When Ga7MnAg7NaO8S8 (P1) is calculated with DFT (r2SCAN), the calculated band gap is 0.38 eV.
We ran hybrid DFT (HSE06) on NH4AgZn2F6 (Pmn21) and found that its calculated band gap is 4.40 eV.
We ran r2SCAN+rVV10 on Sr5Te2S3 (R-3m) and found that its calculated band gap is 1.78 eV.
When Al7MnF24 (P-1) is calculated with r2SCAN0, the calculated band gap is 5.04 eV.
We ran DFT (r2SCAN) on Ga2IrZr (Cmcm) and found that its calculated band gap is 0.00 eV.
We ran hybrid DFT (HSE06) on aluminium tetraoxycarbide (I-4) and found that its calculated band gap is 4.54 eV.
We ran PBE0 on CaZnC2O6 (P-4) and found that its calculated band gap is 7.03 eV.
We ran HSE06 with spin-orbit coupling on alpha-SnS (Pnma) and found that its calculated band gap is 1.12 eV. Experiment gives SnS (Pnma) a band gap of 1.1 eV (herzenbergite, indirect).
When Nb2Ti4N7 (P-3m1) is calculated with DFT (r2SCAN), the calculated band gap is 0.00 eV.
We ran hybrid DFT (HSE06) on AlGa7Sb8 (F-43m) and found that its calculated band gap is 0.93 eV.
When GdBiV5O18P (P1) is calculated with hybrid DFT (HSE06), the calculated band gap is 3.98 eV.
We ran DD-RSH-CAM with spin-orbit coupling on Sn2Hg3Ag4Se9 (P1) and found that its calculated band gap is 1.16 eV.
When Tc2Ti15Pb2Ca13O48 (P1) is calculated with hybrid DFT (HSE06), the calculated band gap is 2.06 eV.
When NaCaHO (P21/m) is calculated with hybrid DFT (HSE06), the calculated band gap is 5.11 eV.
When NaSnSi3P4 (C2/m) is calculated with hybrid DFT (HSE06), the calculated band gap is 1.56 eV.
We ran hybrid DFT (HSE06) on Mn12Ge11O36C (P1) and found that its calculated band gap is 2.77 eV.
We ran hybrid DFT (HSE06) on CsTaWN4 (P-3m1) and found that its calculated band gap is 1.76 eV.
We ran DFT (r2SCAN) on LiAg2VO4 (I-42m) and found that its calculated band gap is 1.76 eV.
We ran hybrid DFT (HSE06) on Sn5MgCa4F30 (P-1) and found that its calculated band gap is 7.67 eV.
We ran r2SCANh on Ca4Sn3As2S11O48 (P1) and found that its calculated band gap is 2.56 eV.
We ran DFT (r2SCAN) on Hf8YCaC3N7 (P2/m) and found that its calculated band gap is 0.00 eV.
When Cd26BaOS26 (Fm-3m) is calculated with r2SCANh, the calculated band gap is 1.59 eV.
When In2SeS2 (Cc) is calculated with hybrid DFT (HSE06), the calculated band gap is 2.41 eV.
We ran G0W0 with spin-orbit coupling on KTaSe2 (P63/mmc) and found that its calculated band gap is 1.09 eV.
We ran SCAN on magnesiocoulsonite (V2MgO4) and found that its calculated band gap is 0.55 eV.
When Sn3Zn2CdN6 (Pna21) is calculated with hybrid DFT (HSE06), the calculated band gap is 1.18 eV.
We ran r2SCAN+U on scheelite-type SrMoO4 (I41/a) and found that its calculated band gap is 4.20 eV.
We ran hybrid DFT (HSE06) on HfTiO4 (P21/c) and found that its calculated band gap is 4.62 eV. In the lab, HfTiO4 (orthorhombic, Pbcn) shows an optical gap of 3.42 eV (film, as deposited, indirect allowed transition, XPS Hf:Ti 0.48:0.52, optical absorption).
We ran hybrid DFT (HSE06) on Ca9Ge2S8 (P2) and found that its calculated band gap is 1.58 eV.
We ran HSEsol on ScS2H (I41md) and found that its calculated band gap is 2.85 eV.
We ran hybrid DFT (HSE06) on B25C6N25 (P1) and found that its calculated band gap is 2.72 eV.
We ran DFT (r2SCAN) on ZrAl3-type Pd3Tl (I4/mmm) and found that its calculated band gap is 0.00 eV.